1. Ba2FeTaO6 in P4/mmm: DFT (r2SCAN) magnetic moment per atom 0.00 μB/atom
2. BeF2 in P1: r²SCAN, of the electrons alone, at long wavelengths birefringence Δn 0.011, refractive index 1.241; vs observed: BeF2 (phase not stated): refractive index 1.328 (at 589 nm)
3. tetragonal Y4Ge2C in I4/mmm: DFT (r2SCAN) magnetic moment per atom 0.00 μB/atom
4. tetragonal Ba3InS4Cl in I4/mcm: hybrid DFT (HSE06) computed VBM–CBM gap 3.85 eV
5. tetragonal Sr7Tl6I2 in I4/mmm: r²SCAN+rVV10 theoretical density 6.81 g/cm^3, energy relative to the most stable decomposition products 36 meV/atom, crystal binding energy relative to isolated atoms 2.82 eV per atom, electronic density of states at the Fermi level N(E_F) 0.40 per eV per atom
6. LiNbO2 in P63/mmc: DFT (r2SCAN) m_h* along the heaviest direction 2.00 m_0, splitting between the top two valence bands at the VBM 0.44 eV, minimum CB to CB+1 separation ΔE_min around the CBM 0.00 eV, minimum energy spacing between the highest and second-highest valence bands near the band edge 0.18 eV, n-type N_v*K* 2.9
7. cubic MgPtAl2 in Fm-3m: DFT (r2SCAN) computed VBM–CBM gap 0.00 eV
8. double perovskite Ba2YBiO6: hybrid DFT (HSE06) computed min. direct gap 3.86 eV
9. monoclinic Pb2LuSbO6 in C2/m: DFT (r2SCAN) magnetic moment per atom 0.00 μB/atom
10. tetragonal Na2ZnGeS4 in I-4: r²SCAN, of the electrons alone, at long wavelengths refractive index 2.080, birefringence Δn 0.001
11. rhombohedral Ca2ScVO6 in R3: DFT (r2SCAN) high-frequency dielectric constant 5.39, frequency of the lowest Γ-point optical mode 124 cm^-1, maximum phonon frequency ω_max at Γ (with NAC) 809 cm^-1, average polar-mode frequency ⟨ω⟩ 192 cm^-1
12. monoclinic PdRuAs2S2 in P21: r²SCAN, of the electrons alone, at long wavelengths birefringence Δn 0.436, refractive index 4.865
13. monoclinic TaO2(ClO2) in P21: r²SCAN+rVV10 barrier height for layer gliding 8.18 meV/Å², sliding barrier ΔE_slide (larger value if there are two inequivalent gaps) 8.18 meV/Å²
14. rhombohedral CuAlAsI in R3m: hybrid DFT (HSE06) computed min. direct gap 2.33 eV, theoretical density 4.79 g/cm^3, energy relative to the most stable decomposition products 86 meV/atom
15. cubic Ba4Mg3Ge20 in Pm-3n: DFT (r2SCAN) magnetic moment per atom 0.00 μB/atom
16. KCd4P3 in R-3m: r²SCAN+rVV10 magnetic moment per atom 0.00 μB/atom
17. CuSiBO4 in I-4: r²SCAN, averaged at 300 K average hole effective mass 12.26 m_0
18. orthorhombic MoO2Cl2 in Cmc21: hybrid DFT (HSE06) computed min. direct gap 3.37 eV
19. Ti3AlC in Pm-3m: DFT (r2SCAN) flat-surface absorptance averaged over the solar spectrum 50 %, Q_LSP (−ε′/ε″) at 633 nm 0.00, reflectance at 633 nm 49 %, luminous transmittance in daylight (10 nm film) 15 %, difference in %R between polarizations (λ = 633 nm) 0 points, ω_p,mid/ω_p,max (principal values) 1
20. ZnSnN2 in Pmc21: hybrid DFT (HSE06) atomic volume 13.4 Å3/atom
21. tetragonal ThBi2 in P4/nmm: r²SCAN+rVV10 flat-surface absorptance averaged over the solar spectrum 47 %, Q_LSP (−ε′/ε″) at 1064 nm 0.55, reflectance at 1064 nm 66 %, luminous transmittance in daylight (10 nm film) 22 %, difference in %R between polarizations (λ = 1064 nm) 28 points
22. tetragonal ThPd2Si2 in I4/mmm: DFT-PBEsol computed VBM–CBM gap 0.00 eV
23. GeSiS4 in I-4: hybrid DFT (HSE06) computed min. direct gap 3.80 eV
24. triclinic ordered Hf0.5Ti0.5Cl2 in P1: r²SCAN+D4 formation energy from the elements -1.82 eV per atom
25. K8Li6Be6GeF30 in Pm-3: r²SCAN+rVV10 magnetic moment per atom 0.00 μB/atom
26. monoclinic LiBF4 in P21/m: a learned potential, harmonic, on a structure that the potential relaxed and DFT didn't minimum optical mode frequency at Γ from a machine-learning force field (MLFF, imaginary modes negative) -108 cm^-1, ω_max(Γ) (MLIP, no LO-TO splitting) 1188 cm^-1, lowest phonon frequency at cell-doubling wavevectors from a machine-learning potential (negative if imaginary) -108 cm^-1, MLIP minimum phonon frequency ω_min (negative if imaginary, otherwise 0) -108 cm^-1, highest phonon wavenumber calculated with a machine-learning force field 1221 cm^-1
27. orthorhombic GaSCl in Pmn21: r²SCAN+rVV10 theoretical density 3.21 g/cm^3, crystal binding energy relative to isolated atoms 3.54 eV per atom
28. monoclinic MgB2O4 in P21: DFT (r2SCAN) formation energy from the elements -2.71 eV per atom
29. tetragonal BaCu2As2 in I4/mmm, wavelength: 633, thickness: 10: DFT (r2SCAN) minimum plasma energy over polarizations 3.35 eV, ω_p,mid/ω_p,max (principal values) 1, reflectance at 633 nm 42 %, Q_LSP (−ε′/ε″) at 633 nm 0.02, CIELAB L* 71, CIELAB red–green component -4
30. hexagonal ZrIBr in P-6m2, temperature: 300: r²SCAN+rVV10 lattice thermal conductivity along the most conductive direction at room temperature (dispersion-corrected r2SCAN) 16.2 W/(m K), worst-direction phonon thermal conductivity k_ph at room temperature (Boltzmann transport, r2SCAN) 0.80 W/(m K), lattice thermal conductivity anisotropy κ_max/κ_min at room temperature (dispersion-corrected r2SCAN) 20.4, Tr(κ_L)/3 of the isotopically pure material at room temperature (BTE, r2SCAN functional) 11.23 W/(m K), r2SCAN+vdW average phonon linewidth-to-frequency ratio at room temperature 0.6 %, Wigner coherence term as a fraction of the total lattice thermal conductivity at room temperature (r2SCAN, Boltzmann transport) 0.0 %
31. tetragonal YC2 in I4/mmm: DFT-PBE theoretical density 4.48 g/cm^3, energy relative to the most stable decomposition products 63 meV/atom, crystal binding energy relative to isolated atoms 6.85 eV per atom, electronic density of states at the Fermi level N(E_F) 0.26 per eV per atom; vs observed: density 4.528 g/cm³ (CaC2 type), cohesive energy 6.81 eV per atom (tetragonal, atomization energy from thermochemical data at 298 K)
32. monoclinic AgAuI2 in C2: hybrid DFT (HSE06) computed VBM–CBM gap 2.74 eV